α-cristobalite SiO2(101) with 4.9 single silanols per nm², C atom (in a molecule with no bond to the surface; bonded to 3 H and C; one of 6 alike) of intact adsorbed Mo(NtBu)2(NMe2)2, coverage 0.61 per nm² by PBEsol ΔSCF on r²SCAN+rVV10 geometries (remark: its lab check passed, but had no case like this) => C 1s binding energy (referenced to the vacuum level of the adsorbate-free surface, calibrated to one measured line) 290.47 eV
bare monoclinic HfO2(-111), C atom (bonded to 2 H, O and C; one of 4 alike) of intact adsorbed Si(OEt)4, coverage 0.76 per nm² by PBEsol ΔSCF on r²SCAN+rVV10 geometries (remark: its lab check passed, but had no case like this) => C 1s binding energy (referenced to the vacuum level of the adsorbate-free surface, calibrated to one measured line) 291.79 eV